Q: What does GGA-PBE give for CoNi3Si8 [Pm-3m] (-1% biaxial strain in the (111) plane)?
A: The volume is 13.0 Å³/atom.